First-principles data

Zr6C4NO (space group C2/m) was studied in DFT (PBEsol), where its average DOS within approximately ±0.4 eV of the Fermi level equals 0.256 states/eV per atom, its shear modulus (VRH average) equals 170.7 GPa, its Young's modulus E in the Hill approximation equals 412.9 GPa, its maximum zone-centre phonon frequency ω_max of the modelled cell equals 639.5 1/cm, its formation energy referenced to the C2/m phases of Zr6C5O and Zr6N5O equals -17.89 meV per atom and its νH equals 0.209.
O substituting for B in tetragonal Fe2B (space group I4/mcm) (25% O) was studied in DFT (r2SCAN), where its unit cell dimension a equals 5.100 Å, its lattice parameter c equals 4.396 Å, its doped-site bond distance d_avg, averaged over the 10 nearest neighbours equals 2.221 Å and its change in average atomic volume equals 4.241 %.
The (010) facet of ordered K0.6Na0.4I (space group Immm) (d_slab = 3.4 Å) was studied in GAM, where its E_vac − E_CBM equals 1.98 eV.
A tin dopant on a magnesium site (Sn_Mg) (11-fold site) in Mg-Ag-Cu compound Mg4Ag2Cu (space group R-3m) (1 out of 16) was studied in AM05, where its average DOS within approximately ±0.4 eV of the Fermi level equals 0.332 states/eV per atom.
Pb6SeS2Br6 (space group C2/m) was studied in hybrid DFT (HSE06), where its computed bandgap equals 2.09 eV.
Within BLYP, neutral interstitial fluorine (F_i) in GeSi7C7Sn (space group Pmm2) (supercell size: 32 atoms, reference: pure elements) (remark: doubtful: it includes the strain energy of another functional's geometry) is found to have a defect formation energy of -0.39 eV.
Within PET-OMAD-S (machine-learned potential), the (11-20) surface of Sc2AuGa3 (space group P3m1) (10.8 Å film) is found to have a specific surface energy of 1.40 J/m^2.
Neutral interstitial calcium (Ca_i) in Ca-Ti-Ir compound CaTi2Ir3 (space group P4/mmm) (supercell size: 54 atoms, reference: pure elements) was studied in PET-OMat-S (machine-learned potential), where its defect formation energy equals 5.57 eV.
A slab model of the (100) surface of strontium cobalt platinum oxide (Sr2CoPtO6) (t ≈ 8 Å, outermost O atoms replaced with S) was studied in DFT (PBEsol), where its total magnetic moment per atom equals 0.36 μ_B/atom.
Within DFT (PBEsol), a neutral missing silicon atom (V_Si) (site 1 of 13) in ordered Sn0.1875Si0.8125 (space group R3m) (48-atom host supercell, Si-rich regime) (remark: doubtful: it relaxed to a cell whose proportions differ from the given one's by over 8%) is found to have a defect formation energy of 0.97 eV.
The (010) surface of Li2ZrO3 (space group Cmmm) (14.2 Å film) was studied in SevenNet-0+D3(BJ) (machine-learned potential), where its specific surface energy equals 0.91 J/m^2.
Pd3Te2Se2 (space group Cm) was studied in DFT (r2SCAN), where its mean interatomic distance between tellurium and its 4 nearest neighbouring atoms equals 2.709 Å and its mean interatomic distance between selenium and its 4 nearest neighbouring atoms equals 2.651 Å.
InZnPO (space group Pmc21) was studied in DFT (r2SCAN), where its volumetric mass density equals 5.312 g/cc, its average nearest-neighbor distance equals 2.156 Å, its unit cell dimension a equals 3.886 Å, its length of lattice vector b equals 6.205 Å, its lattice parameter c equals 5.890 Å and its mean interatomic distance between phosphorus and its 4 nearest neighbouring atoms equals 2.408 Å.
scandium indium telluride (Sc3In2Te6) (space group C2/m) was studied in DFT (PBEsol), where its cell volume per atom equals 30.1 Å³/atom.
Al2ScB3N6 (space group P31m) was studied in MACE-MPA-0 (machine-learned potential), where its ΔEf equals -0.92 eV atom⁻¹.
The (001) facet of In-Sn compound InSn2 (space group I4/mmm) (d_slab = 22.1 Å) was studied in MACE-MPA-0 (machine-learned potential), where its specific surface energy equals 0.41 J/m^2.